First-principles data

O₂ on an initially clean platinum (111) face by PET-MAD (a learned potential) -> O₂ dissociation energy barrier ΔE‡ 0.00 eV, ΔE for dissociative adsorption of O₂ -4.14 eV
O₂ on 1/2 ML O/Hf(0001) by PET-MAD (a learned potential) -> O₂ dissociation energy barrier ΔE‡ 0.00 eV, ΔE for dissociative adsorption of O₂ -13.4 eV
O₂ on 1/4 ML O/Re(0001) by PET-MAD (a learned potential) -> O₂ dissociation energy barrier ΔE‡ 0.00 eV, ΔE for dissociative adsorption of O₂ -9.25 eV
O₂ on O-precovered Au(111) (θO = 3/8 ML, O away from the pair) by PET-MAD (a learned potential) -> O₂ dissociation energy barrier ΔE‡ 1.3 eV, ΔE for dissociative adsorption of O₂ 0.688 eV
O₂ on Au(1 ML)/Hf(0001) with 1/4 ML O* by PET-MAD (a learned potential) -> O₂ dissociation energy barrier ΔE‡ 0.00 eV, ΔE for dissociative adsorption of O₂ -4.94 eV
O₂ on 1/2 ML O/Ir(111) by BEEF-vdW (VASP) -> O₂ dissociation energy barrier ΔE‡ 0.32 eV, ΔE for dissociative adsorption of O₂ -1.09 eV, electron work function prior to the arrival of O₂ 6.44 eV
O₂ on an initially clean copper (111) face by PET-MAD (a learned potential) -> O₂ dissociation energy barrier ΔE‡ 0.00 eV, ΔE for dissociative adsorption of O₂ -4.85 eV
O₂ on Pt(1 ML)/Ir(111) with 1/4 ML O* by the mean of r2SCAN and BEEF-vdW -> O₂ dissociation energy barrier ΔE‡ 1.2 eV, ΔE for dissociative adsorption of O₂ 0.169 eV, electron work function prior to the arrival of O₂ 6.05 eV